{"formula": "non-crystalline Ga2O3", "case": "Ga atom (bonded to 5 O; 3.80 Å from the defect) at interstitial H (charge +1; as a hydroxyl; nearest metals Ga at 2.4 Å, Ga at 2.5 Å, Ga at 3.0 Å, Ga at 3.3 Å and Ga at 3.4 Å)", "xc": "r2SCAN meta-GGA", "remark": "such values missed their lab check; a learned potential made the glass", "C_Q(⁷¹Ga) [MHz]": -7.4, "electric field gradient asymmetry parameter": 0.78}
{"formula": "underdense amorphous InGaZnO4 of density 5.24 g/cm³", "case": "Ga atom (bonded to 4 O; 3.57 Å from the defect) at an O vacancy holding two H (charge 0; as two H on metals; the missing O was bonded to 1 In, 1 Ga and 1 Zn; nearest metals Ga at 1.7 Å, Zn at 1.8 Å, In at 2.7 Å, Zn at 2.8 Å and In at 3.5 Å)", "xc": "r2SCAN meta-GGA", "remark": "such values missed their lab check; a learned potential made the glass", "C_Q(⁷¹Ga) [MHz]": 10.5, "electric field gradient asymmetry parameter": 0.55}